Calculated properties

At the DFT-r2SCAN level, SrMnCoP2 in I-4m2, No. 119 shows an interband ε2 (0.5 eV) of 16, an interband ε2 (0.75 eV) of 16, an interband ε2 (1 eV) of 15, an interband ε2 (1.25 eV) of 16, an interband ε2 (1.5 eV) of 15 and an interband ε2 (2 eV) of 11.
According to r2SCAN+U, Fe4OF7 in Cm, No. 8 has an electron density of states mass of 25 m_e, an effective density of conduction states at 300 K of 3.2e+21 per cm³, a distance to the next conduction band of its spin of 0.00 eV, a distance to the conduction bottom of the other spin of 1.90 eV, a hole density of states mass of 28 m_e and an effective density of valence states at 300 K of 3.6e+21 per cm³.
According to DFT-r2SCAN, LaMgInGe2 in P3m1 has a mean Bader charge (La) of 1.54 e, a mean Bader charge (Mg) of 1.54 e, a mean Bader charge (In) of 0.19 e and a mean Bader charge (Ge) of -1.63 e.
According to DFT-r2SCAN, Sc12Ni5Sb in Immm, No. 71 has a formation energy of -0.44 eV per atom.